Q: What does DFT-PBEsol give for monoclinic HfTiNb2O8 in Cm?
A: The mean distance from Nb to its 5 nearest neighbours is 2.002 Å.

Task: estimate the DFT-r2SCAN result for monoclinic TaNb2W3C5 in Cm.
Answer: mean distance from Nb to its 5 nearest neighbours 2.223 Å and mean distance from Ta to its 5 nearest neighbours 2.173 Å